rev-vdW-DF2 run on Ru(CH3)Cp(CO)2 adsorbed on Ru(0001) precovered with 7.5 NH per nm², surface cell area 1.59 nm² (remark: this method missed its lab check on clean surfaces; the layer has a lower arrangement that the search missed) finished: adsorption energy (negative if bound) = -2.17 eV
r2SCAN+rVV10//rev-vdW-DF2 run on Mo(CH₂CHCHCH₂)₃ on CH₂CHCHCH₂/Mo(110) at a precoverage of 1.7 CH₂CHCHCH₂/nm², surface cell area 1.75 nm² (remark: the same calculation in rev-vdW-DF2 missed its lab check on clean surfaces) finished: adsorption energy (negative if bound) = -4.41 eV